{"compound": "monoclinic zirconium(IV) oxide", "space_group": "P2_1/c", "system": "defect pair of Ta substituting for Zr and Ga substituting for Zr, charge -1, spin 1/2, about C1 symmetry, nucleus: Zr with 7 O at 2.04 to 2.28 Å, 3.42 Å from the atom with the most spin", "method": "r2SCAN on HSE06 geometries", "remark": "hardly checked against measurements for such a metal; the isotropic part lacks core polarization; in a test radical the isotropic part was over 25% off the all-electron value", "b(⁹¹Zr) (axial hf coupling, A∥ = a + 2b) [MHz]": 0.54}
{"compound": "HfZrO4", "space_group": "Pc", "system": "Ta on Hf's site next to a vacancy of O, polar orthorhombic phase, Hf and Zr in alternate (001) planes, charge 0, spin 1/2, on the O site with 2 Hf and 2 Zr at a mean 2.19 Å, about C1 symmetry, nucleus: Zr with 6 O at 2.07 to 2.36 Å, 3.27 Å from the atom with the most spin", "method": "DD-PBE0 on HSE06 geometries", "remark": "hardly checked against measurements for such a metal; the isotropic part lacks core polarization", "b(⁹¹Zr) (axial hf coupling, A∥ = a + 2b) [MHz]": -2.42}